compound & space group & case & method & remark & result \\
\hline
YFeB & P4/nmm & - & DFT-HSE06 & doubtful: it includes the strain energy of another functional's geometry & enthalpy of formation -0.1 eV atom⁻¹ \\
kesterite Cu2ZnGeTe4 & - & W_Cu center (site 2 of 2), 1 in every 8 substituted & DFT-PBEsol & - & calculated ε(lowest unoccupied) − ε(highest occupied) 0.000 eV \\